Computed values

crystal & case & theory & remark & germanium 3d5/2 ionisation energy referred to the adsorbate-free surface's vacuum level after calibration against a single measured line [eV] & Ge 3d5/2 BE shift from the substrate signal [eV] \\
\hline
clean Ge(100)-p(2×2) surface with asymmetric dimers & Ge atom (in GeH3; bonded to 3 H, and to Ge of the surface) of reacted GeH4 (split into GeH3 (on Ge) and H (on Ge)), surface coverage 0.78 nm⁻² & HSE06 ΔSCF on r2SCAN+rVV10 geometries & its lab check passed, but had no case like this; a 3p hole stands in for the 3d one; other products may be lower & 34.84 & 1.02 \\
Si$_{0.5}$Ge$_{0.5}$(100)-(2×1) slab whose dimer atoms each carry one H & surface Ge atom (bonded to H, Si and Ge, and to In of the adsorbate; 0.2 Å above the adsorbate-free surface's top heavy atom; one of 2 alike) beside reacted InMe3 (split into CH3In (on Ge) and 2 × CH3 (on Si)), surface coverage 0.82 nm⁻² & HSE06 ΔSCF on r2SCAN+rVV10 geometries & its lab check passed, but had no case like this; one random arrangement of the alloy; a 3p hole stands in for the 3d one; other products may be lower & 33.70 & 0.01 \\